## Au₂HPS₄ in P1, no. 1
PET-MAD-S 1.6 (machine-learned potential) results
volume per atom: 24.4 Å^3/atom